Task: estimate the r2SCAN result for YHgIn₂ [P4/mmm].
Answer: average Bader volume per Y atom 16.8 Å3, average Bader volume per Hg atom 27.8 Å3 and average Bader volume per In atom 25.7 Å3